First-principles data

Q: What does DD-RSH-CAM give for erbium on the indium site in AlAs4In3 in P-43m, No. 215 (ordered alloy)?
A: The Er–As nearest-neighbour bond length for charge 0 is 2.75 Å and the magnitude of the Er displacement from its lattice site for defect charge 0 is 0.02 Å.